Simulation summary

With r2SCAN, we obtain for PdIn2 (space group I4/mmm) a cell volume per atom of 19.8 A^3/atom. With PBE, we obtain for ordered W0.25Mo0.75 (space group R-3m) a cell volume per atom of 15.9 A^3/atom. With rev-vdW-DF2, we obtain for ZnGeCl6 (space group C2) a cell volume per atom of 23.2 A^3/atom. With PBEsol, we obtain for PtPdNi2Si2Ge2 (space group Pm) a cell volume per atom of 13.9 A^3/atom. With PBEsol, we obtain for Sc3Al (space group Pm-3m) a cell volume per atom of 20.9 A^3/atom. With MACE-MPA-0 (machine-learned potential), we obtain for MnVAlB2 (space group C2/m) a cell volume per atom of 9.6 A^3/atom. Calculations on ordered InP0.5Sb0.5 (space group R3m) with PBE yield a cell volume per atom of 31.3 A^3/atom. With r²SCAN+D3(BJ), we obtain for monoclinic InSe a cell volume per atom of 26.9 A^3/atom.